| Crystal | Symmetry | Case | Theory | Remark | E_f [eV] |
|---|---|---|---|---|---|
| Cd2Hg3S6Zn | P3m1 | neutral cadmium-on-zinc antisite (Cd_Zn), 48-atom supercell, referenced to the pure elements | DFT (r2SCAN) | - | 0.02 |
| Se2Zr | P6_3/mmc | neutral zirconium vacancy (V_Zr) (site 1 of 2), 36-atom supercell, Se-rich conditions | rVV10 | - | 2.28 |
| AlAsIn3N3 | Pm | neutral indium-on-arsenic antisite (In_As), 32-atom supercell, referenced to the pure elements | MACE-MPA-0 (machine-learned potential) | doubtful: it relaxed to a cell whose proportions differ from the given one's by over 8% | 0.75 |
| HfN4Nb2V | P3m1 | neutral niobium vacancy (Vac_Nb) (site 1 of 2), 32-atom supercell, referenced to the pure elements | TM | doubtful: it includes the strain energy of another functional's geometry | 3.47 |
| Ga3N2P | R3 | neutral oxygen at an interstitial site (O_i), 24-atom supercell, referenced to the pure elements | r²SCAN+D3(BJ)-ATM | - | -0.62 |
| CaScCu2Ge2 | P-3m1 | neutral Sc vacancy, 24-atom cell, from the pure elements | DFT-PBEsol | - | 2.92 |
| S4Se4VW3 | P3m1 | neutral tungsten vacancy (Vac_W) (next to 6 Se), 36-atom supercell, referenced to the pure elements | HSE06+D3(BJ) | doubtful: it includes the strain energy of another functional's geometry | 6.17 |
| ScAuGa | P63/mmc | neutral Au-on-Ga antisite, 36-atom cell, from the pure elements | r²SCAN+D3(BJ)-ATM | doubtful | 0.21 |